First-principles data

| crystal | case | functional | remark | thermochemical reaction threshold ΔE(0 K) [eV] |
|---|---|---|---|---|
| the gas-phase dissociative ionization e⁻ + SnOF → SnF + O⁺ + 2 e⁻ | - | PBE0-D3(BJ)//ωB97X-D3(BJ) | not checked against measurements | 17.23 |
| the gas-phase dissociative ionization e⁻ + PMe2(iPr) → PMe(iPr) + CH3⁺ + 2 e⁻ | - | CCSD(T)//ωB97X-D3(BJ) | not checked against measurements | 12.94 |
| electron-impact fragmentation of SiCl3 gas into the cation SiCl2⁺ and the atomic anion Cl⁻ | - | ωB97M-V//ωB97X-D3(BJ) | not checked against measurements | 8.74 |
| electron-impact fragmentation of Co(SiCl3)(CO) gas into the positive ion Co(CO)⁺ and the negative ion SiCl3⁻ | - | r2SCAN-D4//ωB97X-D3(BJ) | not checked against measurements | 7.33 |
| gas-phase dissociative electron attachment e⁻ + Zr(OMe)3 → Zr(OMe)2⁻ + OCH3 | - | B2GP-PLYP-D3(BJ)//ωB97X-D3(BJ) | not checked against measurements | 4.62 |
| electron-impact fragmentation of SnF(OH) gas into the cation Sn(OH)⁺ and the atomic anion F⁻ | - | CCSD(T)//ωB97X-D3(BJ) | not checked against measurements | 8.72 |
| gas-phase dissociative ionization e⁻ + AlMe2(OAc) → AlMe2⁺ + OAc + 2 e⁻ | - | PBE0-D3(BJ)//ωB97X-D3(BJ) | not checked against measurements | 11.92 |
| gas-phase dissociative electron attachment e⁻ + Ge(OMe)4 → Ge(OMe)3⁻ + OCH3 | - | ωB97M-V//ωB97X-D3(BJ) | not checked against measurements | 1.19 |
| gas-phase dissociative electron attachment e⁻ + SiH2(NHtBu) → SiH(NHtBu)⁻ + H | - | r2SCAN-D4//ωB97X-D3(BJ) | not checked against measurements | 2.14 |
| gas-phase dissociative electron attachment e⁻ + SiCl3(dmp) → SiCl3⁻ + dmp | dmp: 3-dimethylaminopropyl | B2GP-PLYP-D3(BJ)//ωB97X-D3(BJ) | not checked against measurements | 1.06 |
| gas-phase dissociative electron attachment e⁻ + InMe(OH) → InMe + OH⁻ | - | PBE0-D3(BJ)//ωB97X-D3(BJ) | not checked against measurements | 0.85 |
| the gas-phase dissociative electron attachment e⁻ + CH3OO → OCH3⁻ + O | parent molecule: methylperoxyl radical | r2SCAN-D4//ωB97X-D3(BJ) | not checked against measurements | 1.28 |